monoclinic Ba12Pd5O2 [C2/m] by r²SCAN => resistivity times mean free path along worst axis 155 ×10⁻¹⁶ Ω m²